Simulation summary

Within r2SCAN+rVV10//rev-vdW-DF2, the reaction Mo(CH2CHCH2)Cp(CO)2* + H* → Mo(CH2CHCH2)(CO)2* + CpH* on Mo(321) (remark: this method puts whole depositions too far uphill) is found to have a reaction energy (each species adsorbed separately) of -0.51 eV. CH2NH2* → CHNH2* + H* on the Si-terminated (10-11) surface of hexagonal MoSi2 was studied in r2SCAN+rVV10//rev-vdW-DF2 (remark: not checked against measurements; the surface itself rearranges), where its reaction energy (each species adsorbed separately) equals 0.14 eV. Within HSE06-D3(BJ)//r2SCAN+rVV10, the reaction SiH2Cl2(g) → SiHCl2* + H* (dissociative adsorption) at neighbouring atoms of two dimers in one row (bare Ge and bare Ge) on 2×1 reconstruction of the clean Si(001) surface (surface cell area 2.36 nm²) (remark: not checked against measurements; a state with two lone dangling bonds may have a lower, spin-polarized form) is found to have a reaction energy (from the separated reactants to the product) of -1.77 eV. The reaction O-H* + O-Co(C5H5)* → (O)2Co* + CpH (later ligand exchange; following O-H* + CoCp2 → O-Co(C5H5)* + CpH; the grafted Co is bonded to one O and one OH of the surface) on amorphous SiO2 with 4.1×10¹⁴ OH/cm² (surface cell area 1.45 nm²) was studied in HSE06-D3(BJ)//r2SCAN+rVV10 (remark: not checked against measurements; one patch of a glass that a learned potential made), where its reaction energy (to the separated products) equals 1.47 eV, its reaction energy (to the adsorbed products, before desorption) equals 0.30 eV and its desorption energy of the gaseous product equals 1.16 eV. The reaction Ru(dmbd)(CO)3 → Ru(dmbd)(CO)2* + CO* (Ru(dmbd)(CO)3 = tricarbonyl(2,3-dimethylbutadiene)ruthenium) at a full inhibitor layer of 3-hexyne (bound by hexyne → C6H9* + ½ H2; 2.7 per nm²), less one molecule per cell, on clean copper (111) surface (1.48 nm² surface unit cell) was studied in optB88-vdW//r2SCAN+rVV10 (remark: not checked against measurements; the inhibitors move aside, over an unknown barrier), where its reaction energy (from the separated reactants to the adsorbed products) equals -0.33 eV. Within rev-vdW-DF2, cyclo[C(CCH2)CHCH(O)CHCH]_ads → cyclo[C(CCH)CHCH(O)CHCH]_ads + H_ads at the ruthenium (10-11) surface (remark: not checked against measurements) is found to have a reaction energy (each species adsorbed separately) of -0.39 eV. Within rev-vdW-DF2, the reaction CCHCHCHCCHCHC* → CCHCHCHC* + CHCHC* on Rh(111) precovered with 4.0 N per nm² (1.01 nm² cell) (remark: not checked against measurements; the layer rearranges into a higher form than its reference, and a lower one may exist) is found to have a reaction energy (each species adsorbed separately) of 0.23 eV. the reaction HMe-amd* → Me-amd* + H* on Al/Co-terminated CoAl(110) (HMe-amd: N,N'-dimethylacetamidine, Me-amd: N,N'-dimethylacetamidinate) was studied in RPBE//rev-vdW-DF2 (remark: not checked against measurements), where its reaction energy (each species adsorbed separately) equals -0.80 eV.